DFT results

| Compound | Symmetry | Method | D_calc [g/cm3] | Energy relative to competing phases [meV/atom] | Cohesive energy [eV atom⁻¹] |
|---|---|---|---|---|---|
| Au2BaP4 | Fddd, No. 70 | r²SCAN | 6.67 | -40 | 3.79 |